First-principles data

crystal; symmetry; method; bulk modulus K [GPa]; measured
GeSiP2; Cm; PBEsol; 98; -
AgPd2Ti; Pmmn; EAM (force field); 144; -
WNb3; Fm-3m; AM05; 215; -
Sn4S5Se3; R3m; PBE; 34; -
Sn2Ge2Se3Te; Pm; LDA; 36; -
TiNbSi4; Amm2; MACE-MPA-0 (machine-learned potential); 159; -
BeAl2Ni3; P-3m1; PBE; 163; -
HgCd3Te4; P-43m; r2SCAN; 40; -
Co2AgNaO4; C2/m; PBEsol; 159; -
InSc4N5; I4/mmm; PET-OMAD-S (machine-learned potential); 195; -
CoMnTi2; P4/mmm; MACE-MPA-0 (machine-learned potential); 170; -
Zr2Hf5N7; R-3m; PET-OMat-S (machine-learned potential); 246; -
MgZnSe2; P3m1; PBEsol; 55; -
cubic SnBaO3; Pm-3m; revPBE; 118; bulk modulus 146 GPa (cubic, ceramic)
anatase TiO2; I41/amd; rigid-ion Morse (force field); 189; bulk modulus 179 GPa (anatase, K' refined as 4.5, high-pressure X-ray diffraction)
SnGe2N4; P21/m; PBEsol; 160; -